DFT results

With HSE06, we obtain for a pair made of Sc substituting for Zr and Y substituting for Zr in monoclinic zirconium dioxide (charge -1, spin 1/2, about C1 symmetry, nucleus: Sc with 7 O at 2.08 to 2.28 Å, part of the defect, 2.15 Å from the atom with the most spin) (remark: transition-metal guests' couplings missed their lab check; this charge is never the stable one) an isotropic ⁴⁵Sc hyperfine coupling constant A_iso of -13.4 MHz and a (A_∥ − a_iso)/2 for the ⁴⁵Sc nucleus of 0.34 MHz.
Calculations on a pair made of Sc substituting for Al and an Al vacancy in wurtzite aluminum nitride [P6_3mc, #186] (charge -1, spin 1, about Cs symmetry, nucleus: Sc with 5 N at 1.96 to 2.73 Å, part of the defect, 4.32 Å from the atom with the most spin) with DD-PBE0 on HSE06 geometries (remark: transition-metal guests' couplings missed their lab check) yield an isotropic ⁴⁵Sc hyperfine coupling constant A_iso of -1.63 MHz and a (A_∥ − a_iso)/2 for the ⁴⁵Sc nucleus of 0.61 MHz.